We ran r2SCAN+U+rVV10 on MnBr2 (#166) and found that its average net Bader charge per Mn atom is 1.35 e and its average net Bader charge per Br atom is -0.68 e.
We ran r2SCAN+rVV10 on KNaZnCl4 (P21/m) and found that its average net Bader charge per K atom is 0.87 e, its average net Bader charge per Na atom is 0.89 e, its average net Bader charge per Zn atom is 1.15 e and its average net Bader charge per Cl atom is -0.73 e.
When NdCo3Ga2 (#191) is calculated with r2SCAN meta-GGA, the average net Bader charge per Nd atom is 1.44 e, the average net Bader charge per Co atom is -0.37 e and the average net Bader charge per Ga atom is -0.16 e.
We ran r2SCAN meta-GGA on LaFe6Sn6 (#191) and found that its average net Bader charge per La atom is 1.25 e, its average net Bader charge per Fe atom is 0.05 e and its average net Bader charge per Sn atom is -0.26 e.
We ran r2SCAN meta-GGA on MoRh6Zn (#123) and found that its average net Bader charge per Mo atom is 1.10 e, its average net Bader charge per Rh atom is -0.27 e and its average net Bader charge per Zn atom is 0.49 e.
We ran r2SCAN meta-GGA on TiVN2 (#123) and found that its average net Bader charge per Ti atom is 1.91 e, its average net Bader charge per V atom is 1.63 e and its average net Bader charge per N atom is -1.77 e.
We ran r2SCAN meta-GGA on Ca3Pd2Ga9 (Immm) and found that its average net Bader charge per Ca atom is 1.35 e, its average net Bader charge per Pd atom is -0.77 e and its average net Bader charge per Ga atom is -0.28 e.
We ran r2SCAN meta-GGA on Pr3IrO7 (#63) and found that its average net Bader charge per Pr atom is 2.22 e, its average net Bader charge per Ir atom is 2.02 e and its average net Bader charge per O atom is -1.24 e.
We ran r2SCAN+rVV10 on C2H3O3PPb (#148) and found that its average net Bader charge per Pb atom is 1.50 e, its average net Bader charge per H atom is 0.05 e, its average net Bader charge per C atom is -0.40 e, its average net Bader charge per P atom is 3.70 e and its average net Bader charge per O atom is -1.52 e.
When CaLaRhAu (Amm2) is calculated with r2SCAN meta-GGA, the average net Bader charge per Ca atom is 1.37 e, the average net Bader charge per La atom is 1.37 e, the average net Bader charge per Rh atom is -1.37 e and the average net Bader charge per Au atom is -1.36 e.
When Cu2SiSeS2 (#44) is calculated with r2SCAN meta-GGA, the average net Bader charge per Cu atom is 0.52 e, the average net Bader charge per Si atom is 2.30 e, the average net Bader charge per Se atom is -0.99 e and the average net Bader charge per S atom is -1.18 e.
When V3CP (#63) is calculated with r2SCAN meta-GGA, the average net Bader charge per V atom is 1.14 e, the average net Bader charge per C atom is -1.81 e and the average net Bader charge per P atom is -1.61 e.